[PET-OMat-S (machine-learned potential)] AlNbC2 (space group P3m1, no. 156) (remark: doubtful): lowest optical phonon at the zone centre (negative if imaginary) = 122.0 cm⁻¹
[GGA-PBEsol] CaCAs2 (space group R-3m, no. 166): lowest optical phonon at the zone centre (negative if imaginary) = 89.23 cm⁻¹